First-principles data

[r2SCAN+U] Co2 Cr1 O5 in C2/c, no. 15: electron effective mass m* = 2.70 m_e
[r2SCAN+U+rVV10] KCuMn2Br8 in P-3: Mn quadrupolar asymmetry parameter η_Q = 0.00, Mn quadrupolar coupling magnitude = 5.07 MHz, highest NQR transition frequency for Mn = 1.52 MHz